Mo(110), with half a layer of O in threefold hollows (2×1), surface Mo atom (bonded to H, O and 10 Mo; 1.2 Å below the adsorbate-free surface's top heavy atom) beside reacted H2S (split into SH (on Mo) and H (on Mo)), coverage 0.89 per nm²; r²SCAN ΔSCF on r²SCAN+rVV10 geometries (remark: other products may be lower); Mo 3d5/2 core-electron binding energy (CEBE) from EF on a scale anchored to one measured line: 228.08 eV; molybdenum 3d5/2 core-electron binding energy shift (ΔCEBE) from the same level in the substrate: 0.18 eV; initial-state contribution to the Mo 3d5/2 core-level shift relative to the substrate peak: 0.28 eV; final-state (screening) contribution to the Mo 3d5/2 binding energy shift from the substrate line: -0.10 eV